DFT results

harmonic transition-state theory on rev-vdW-DF2 predicts that the transfer of one hydrogen atom from CH3CH(CH3)OH* to the surface, leaving CH3CH(CH2)OH*, on Mo(110) initially covered with 2.3 Cp rings/nm² (slab area 1.75 × 10⁻¹⁴ cm² per cell) (remark: this method missed its lab check on clean surfaces' barriers; any barrier to entering the layer is left out; may be too fast, as any rise to the separated fragments isn't counted) has a log10 of the unblocked reaction probability per gas-surface encounter at 300 °C (no blocking by the layer) of -3.1.